Calculated properties

Task: estimate the r2SCAN molecular dynamics result for the recoil ejection of H from the surface of (0001) surface of β-Si3N4 bearing 6.0 Si-H and 6.0 NH per nm² (H coordinated to 1 N of the surface and sitting 0.37 Å below the top atom, one run after a 5.23 eV kick straight out along the normal, lateral cell area 1.50 nm², 0 K).
Answer: height gained by the hydrogen atom after 1.84 fs 0.53 Å, height gained by the hydrogen atom after 4.6 fs 1.03 Å, height gained by the hydrogen atom after 10.62 fs 1.54 Å, height gained by the hydrogen atom after 18.39 fs 2.05 Å, height gained by the hydrogen atom after 26.32 fs 2.56 Å and height gained by the hydrogen atom after 34.43 fs 3.06 Å

Q: What does r2SCAN molecular dynamics give for the recoil ejection of H from the surface of H-passivated Si(111) (one H per top-layer Si) (kick 50° from the outward normal at a random open azimuth to the outermost H, which has 1 H-Si bond to the surface, 1.15 nm² cell at 0 K, single trajectory after a 4.932 eV recoil)?
A: The height gained by the hydrogen atom after 3.13 fs is 0.53 Å, the height gained by the hydrogen atom after 8.26 fs is 1.00 Å, the height gained by the hydrogen atom after 16.69 fs is 1.51 Å, the height gained by the hydrogen atom after 27.03 fs is 2.02 Å, the height gained by the hydrogen atom after 38.65 fs is 2.52 Å and the height gained by the hydrogen atom after 50.87 fs is 3.02 Å.